First-principles data

- InWBa<sub>2</sub>O<sub>6</sub> (space group Fm-3m): PET-MAD-S 1.6 (machine-learned potential) K<sub>0</sub> 146 GPa
- Zr<sub>2</sub>TiN (space group Immm): MACE-MPA-0 (machine-learned potential) volume per atom 17.2 Å³ per atom
- Zn<sub>3</sub>SrBa<sub>3</sub>H<sub>14</sub> (space group P31m): SevenNet-l3i5 (machine-learned potential) formation energy per atom -0.23 eV atom⁻¹
- Ag3TlGa2S6 (space group I-4), on the lattice of Ag3TlGa2Se6: GGA-PBEsol elastic stiffness constant C<sub>44</sub> 27.62 GPa, Poisson's ratio ν<sub>H</sub> in the Hill approximation 0.221, polycrystalline longitudinal elastic wave velocity v<sub>l</sub> 3.496 km/s, v<sub>t</sub> (polycrystal) 2.092 km/s, elastic Debye temperature θ<sub>D</sub> 233.8 K
- Hf2WTiO8 (space group C222): LAK calculated bandgap 0.00 eV
- TaHf (space group Pm-3m), -2.25% biaxial strain in (001), no Poisson relaxation: HSE06 calculated bandgap 0.00 eV
- C<sub>14</sub>H<sub>14</sub>I<sub>6</sub>Sn (space group Cc): LDA calculated lowest direct bandgap 0.546 eV
- FeHfBa<sub>2</sub>O<sub>6</sub> (space group Fm-3m): CHGNet 0.3.0 (machine-learned potential) polycrystalline longitudinal elastic wave velocity v<sub>l</sub> 5.130 km/s, v<sub>t</sub> (polycrystal) 2.705 km/s, elastic Debye temperature θ<sub>D</sub> 372.8 K
- HgPbS<sub>2</sub> (space group P2<sub>1</sub>/m): HSE06 calculated lowest direct bandgap 1.453 eV, hole conductivity effective mass (directional harmonic mean) 0.752 mₑ
- Ta<sub>4</sub>BC (space group P4/mbm): PET-OMat-S (machine-learned potential) K<sub>0</sub> 262 GPa
- CaSc<sub>2</sub>CSn (space group P4/mmm): LAK volume per atom 20.9 Å³ per atom
- PbCoCu<sub>2</sub>Se<sub>4</sub> (space group I-42m): GGA-PBEsol formation energy per atom -0.15 eV atom⁻¹
- Ag<sub>7</sub>PrO<sub>12</sub> (space group Im-3), +1.5% uniaxial deformation along [110]: r²SCAN density of states N(E) averaged over approximately E<sub>F</sub> ± 0.4 eV 0.313 states/eV per atom, strain energy E<sub>s</sub> 1.049 meV atom⁻¹, tension-positive uniaxial stress 1.932 GPa
- Pd<sub>6</sub>ZrLa (space group P4/mmm), -0.75% uniaxial deformation along [100]: rSCAN density of states N(E) averaged over approximately E<sub>F</sub> ± 0.2 eV 0.173 states/eV per atom
- CoGe (space group F-43m): HSE12s density of states N(E) averaged over approximately E<sub>F</sub> ± 0.2 eV 0.355 states/eV per atom, average Fermi velocity 7.571 10⁵ m/s
- Tb<sub>2</sub>O<sub>2</sub>S (space group I4/mmm): PBE0 magnetic moment 2.40 μB/atom
- InB<sub>3</sub>NP<sub>3</sub> (space group Pm), using the GaB<sub>3</sub>NP<sub>3</sub> cell parameters: optB88-vdW calculated bandgap 0.00 eV
- Cr2PdS6 (space group P-31m), at 2 GPa: HSE06 magnetic moment 0.52 μB/atom
- Au<sub>3</sub>Cr (space group P6<sub>3</sub>/mmc), 90° spiral spin structure: optB86b-vdW magnetic moment 0.00 μB/atom
- CoTa<sub>7</sub> (space group Pm-3), +1.5% (001) biaxial strain: r²SCAN calculated bandgap 0.00 eV
- PbF<sub>4</sub> (space group C2/c): HSE06+D3 calculated bandgap 2.79 eV
- Ge<sub>2</sub>MoTe<sub>4</sub> (space group C2/m): r²SCAN volume per atom 29.3 Å³ per atom
- BeCdPb<sub>2</sub>Se<sub>4</sub> (space group P3m1): PET-MAD-S 1.6 (machine-learned potential) volume per atom 29.7 Å³ per atom
- Tl2RbAsF6 (space group Fm-3m): LAK electron effective mass m* 0.73 mₑ
- SrNa<sub>2</sub>O<sub>2</sub> (space group P-3m1): BLYP Hill shear modulus 40.72 GPa, Hill-averaged Young's modulus 99.60 GPa, elastic stiffness constant C<sub>11</sub> 120.3 GPa, elastic stiffness constant C<sub>12</sub> 36.36 GPa, elastic stiffness constant C<sub>13</sub> 35.21 GPa
- CaC<sub>2</sub> (space group P-1): optB88-vdW hole conductivity effective mass (directional harmonic mean) 2.207 mₑ
- In2Al4As5P (space group P3m1): HSE06 calculated bandgap 1.75 eV
- Rh2Al2Si (space group P-3m1), on the lattice of Co2Al2Si: r²SCAN K<sub>0</sub> 341 GPa
- Mo<sub>2</sub>W<sub>3</sub>Ta<sub>2</sub> (space group R-3m): HSEsol+SOC calculated bandgap 0.00 eV
- C4Cl3CoO4Si (space group R3), +1.5% uniaxial strain along [11-20]: r²SCAN+rVV10 calculated bandgap 4.10 eV
- Rb2CuBr7 (space group I4/mmm): HSE06 formation energy per atom -0.91 eV atom⁻¹
- TlSrO<sub>6</sub>Br (space group P312): HSE06 (remark: doubtful: two programs disagree under PBEsol) calculated density 5.942 g cm⁻³, mean distance to the closest neighbouring atom 1.917 Å, mean distance d<sub>avg</sub> of the 6 nearest atoms from the Br site 1.782 Å